Q: What does PBEsol give for Rb2NbSeBr3Cl2 [Fmm2] (remark: without LO-TO splitting)?
A: The highest zone-center phonon frequency is 336 cm⁻¹.